{"compound": "Al₇AsGaN₇", "space_group": "Pm", "system": "neutral vacancy on the N sublattice (VN) (site 1 of 7), 32-atom cell, from the pure elements", "method": "DFT (PBEsol)", "defect formation enthalpy ΔHf [eV]": 5.14}
{"compound": "Mg2Pb2SnS5", "space_group": "R3m", "system": "neutral S vacancy (site 5 of 5), 30-atom cell, from the pure elements", "method": "PET-OMat-S (machine-learned potential)", "defect formation enthalpy ΔHf [eV]": 2.58}
{"compound": "Si4C", "space_group": "Imm2", "system": "neutral Si vacancy (site 3 of 5), 30-atom cell, C-rich", "method": "MACE-MPA-0 (machine-learned potential)", "remark": "doubtful: it relaxed to a cell whose proportions differ from the given one's by over 8%", "defect formation enthalpy ΔHf [eV]": 0.65}
{"compound": "Al₂As₄Ga₅Sb₃", "space_group": "P1", "system": "neutral antisite Sb on the Ga sublattice (SbGa) (site 5 of 5), 42-atom cell, from the pure elements", "method": "r2SCAN+D3(BJ)", "remark": "doubtful: it includes the strain energy of another functional's geometry", "defect formation enthalpy ΔHf [eV]": 2.10}
{"compound": "CsRbHOCl", "space_group": "Cm", "system": "neutral H vacancy, 30-atom cell, from the pure elements", "method": "r2SCAN+D4", "defect formation enthalpy ΔHf [eV]": 2.75}
{"compound": "Ir₃La₈SeTe₄", "space_group": "R3̄m", "system": "neutral vacancy on the La sublattice (VLa) (next to 3 Ir and 3 Te), 32-atom cell, from the pure elements", "method": "DFT (r2SCAN)", "defect formation enthalpy ΔHf [eV]": 4.25}
{"compound": "AlGaSb₂", "space_group": "R3m", "system": "neutral vacancy on the Sb sublattice (VSb) (next to 4 Al), 32-atom cell, from the pure elements", "method": "DFT (LDA)", "defect formation enthalpy ΔHf [eV]": 3.44}
{"compound": "Pt₁₃Rh₃", "space_group": "Amm2", "system": "neutral vacancy on the Pt sublattice (VPt) (site 2 of 7), 32-atom cell, Rh-rich", "method": "DFT (r2SCAN)", "defect formation enthalpy ΔHf [eV]": 0.86}
{"compound": "Co₂Ga₄Zr₃", "space_group": "P6̄", "system": "neutral antisite Co on the Ga sublattice (CoGa) (12-fold site), 27-atom cell, from the pure elements", "method": "DFT (r2SCAN)", "remark": "doubtful: the cells may be in different spin or electronic states, so their differences needn't come from the stated change", "defect formation enthalpy ΔHf [eV]": 1.07}
{"compound": "Bi₄Pt₂Rh", "space_group": "C2/m", "system": "neutral vacancy on the Bi sublattice (VBi) (5-fold site), 28-atom cell, from the pure elements", "method": "DFT (PBEsol)", "defect formation enthalpy ΔHf [eV]": 2.39}
{"compound": "AlCu₂Ta", "space_group": "P4/mmm", "system": "neutral antisite Al on the Cu sublattice (AlCu), 32-atom cell, from the pure elements", "method": "DFT (PBEsol)", "defect formation enthalpy ΔHf [eV]": 0.08}
{"compound": "AgIn₄Ni", "space_group": "P4/mmm", "system": "neutral antisite Ni on the In sublattice (NiIn), 24-atom cell, from the pure elements", "method": "rev-vdW-DF2", "remark": "doubtful: it includes the strain energy of another functional's geometry", "defect formation enthalpy ΔHf [eV]": 0.88}
{"compound": "Cd4HgS2Se3", "space_group": "Cm", "system": "neutral Se vacancy (next to 4 Cd), 30-atom cell, from the pure elements", "method": "AM05", "remark": "doubtful: it includes the strain energy of another functional's geometry", "defect formation enthalpy ΔHf [eV]": 2.94}
{"compound": "CrNi14Cu", "space_group": "P4/mmm", "system": "neutral B interstitial, 32-atom cell, from the pure elements", "method": "DFT (PBEsol)", "defect formation enthalpy ΔHf [eV]": -0.05}
{"compound": "Ga₃In₄P₇", "space_group": "Cm", "system": "neutral vacancy on the Ga sublattice (VGa) (site 2 of 3), 42-atom cell, from the pure elements", "method": "PET-OMat-S (machine-learned potential)", "defect formation enthalpy ΔHf [eV]": 3.99}
{"compound": "Au₃Ba₂GeSn₄", "space_group": "P4̄m2", "system": "neutral vacancy on the Ba sublattice (VBa), 30-atom cell, from the pure elements", "method": "hybrid DFT (HSE06)", "remark": "doubtful: it includes the strain energy of another functional's geometry", "defect formation enthalpy ΔHf [eV]": 3.60}
{"compound": "MoNi₇", "space_group": "P6̄m2", "system": "neutral vacancy on the Ni sublattice (VNi) (site 3 of 3), 24-atom cell, Mo-rich", "method": "PET-OMAD-S (machine-learned potential)", "defect formation enthalpy ΔHf [eV]": 1.76}
{"compound": "Ba2Pd6SiP", "space_group": "R-3m", "system": "neutral C interstitial, 30-atom cell, from the pure elements", "method": "hybrid DFT (HSE06)", "remark": "doubtful: it includes the strain energy of another functional's geometry", "defect formation enthalpy ΔHf [eV]": 2.27}
{"compound": "CaCu₂Zn₂", "space_group": "I4/mmm", "system": "neutral vacancy on the Cu sublattice (VCu) (6-fold site), 30-atom cell, from the pure elements", "method": "r2SCAN+D3(BJ)", "defect formation enthalpy ΔHf [eV]": 0.58}
{"compound": "Al₇CuPt₄", "space_group": "R3m", "system": "neutral antisite Cu on the Al sublattice (CuAl) (site 1 of 7), 48-atom cell, from the pure elements", "method": "BEEF-vdW", "remark": "doubtful: it includes the strain energy of another functional's geometry", "defect formation enthalpy ΔHf [eV]": 1.23}
{"compound": "Co₄NbSc", "space_group": "F4̄3m", "system": "neutral vacancy on the Sc sublattice (VSc), 24-atom cell, from the pure elements", "method": "vdW-DF-cx", "remark": "doubtful: it includes the strain energy of another functional's geometry", "defect formation enthalpy ΔHf [eV]": 2.93}
{"compound": "Al₂Ga₄P₃Sb₃", "space_group": "Pm", "system": "neutral antisite Ga on the Sb sublattice (GaSb) (next to 1 Al and 3 Ga), 24-atom cell, from the pure elements", "method": "DFT (r2SCAN)", "remark": "doubtful", "defect formation enthalpy ΔHf [eV]": 0.98}
{"compound": "CaLa₂Zn", "space_group": "Immm", "system": "neutral antisite Ca on the La sublattice (CaLa), 36-atom cell, from the pure elements", "method": "DFT (PBEsol)", "defect formation enthalpy ΔHf [eV]": 0.29}
{"compound": "La₃PSe₂", "space_group": "C2/m", "system": "neutral vacancy on the Se sublattice (VSe) (site 2 of 3), 36-atom cell, from the pure elements", "method": "DFT (r2SCAN)", "defect formation enthalpy ΔHf [eV]": 5.05}
{"compound": "CdMgS₆Zn₄", "space_group": "P3m1", "system": "neutral antisite Mg on the Zn sublattice (MgZn) (site 3 of 4), 36-atom cell, from the pure elements", "method": "hybrid DFT (HSE06)", "remark": "doubtful: it includes the strain energy of another functional's geometry", "defect formation enthalpy ΔHf [eV]": -1.17}
{"compound": "GeMn₂S₄", "space_group": "Fd3̄m", "system": "neutral vacancy on the S sublattice (VS), 28-atom cell, from the pure elements", "method": "MACE-MPA-0 (machine-learned potential)", "defect formation enthalpy ΔHf [eV]": 1.11}
{"compound": "LiH₃N₃C₃O₃Cl", "space_group": "R3m", "system": "neutral vacancy on the O sublattice (VO), 28-atom cell, from the pure elements", "method": "vdW-DF2", "remark": "doubtful: it includes the strain energy of another functional's geometry", "defect formation enthalpy ΔHf [eV]": 3.82}
{"compound": "Al₃CoSc₃Sn₂", "space_group": "P31m", "system": "neutral antisite Sn on the Sc sublattice (SnSc), 27-atom cell, from the pure elements", "method": "BEEF-vdW", "remark": "doubtful: it includes the strain energy of another functional's geometry", "defect formation enthalpy ΔHf [eV]": 2.47}
{"compound": "AgAuMgZr", "space_group": "F4̄3m", "system": "neutral antisite Ag on the Mg sublattice (AgMg), 32-atom cell, from the pure elements", "method": "DFT (r2SCAN)", "defect formation enthalpy ΔHf [eV]": 0.74}
{"compound": "ClO₃Tl", "space_group": "R3m", "system": "neutral antisite Cl on the Tl sublattice (ClTl), 35-atom cell, from the pure elements", "method": "DFT (PBEsol)", "defect formation enthalpy ΔHf [eV]": 3.81}
{"compound": "RaGa2SiSe6", "space_group": "P1", "system": "neutral Cu interstitial, 30-atom cell, from the pure elements", "method": "hybrid DFT (HSE06)", "remark": "doubtful: it includes the strain energy of another functional's geometry", "defect formation enthalpy ΔHf [eV]": 2.14}
{"compound": "Al₇As₅Sb₂", "space_group": "Cm", "system": "neutral interstitial Cu (Cuᵢ), 28-atom cell, from the pure elements", "method": "DFT (r2SCAN)", "defect formation enthalpy ΔHf [eV]": 1.70}